Ba1 Bi1 Pb1 S6 Sb1 in No. 8 by PET-MAD-S 1.6 (machine-learned potential) (remark: doubtful: the cell and its end members may not have kept one structure) -> E_mix (ref. Ba₂BiSbS₆ and Pb₂BiSbS₆, both C2/m) 0.195 meV/atom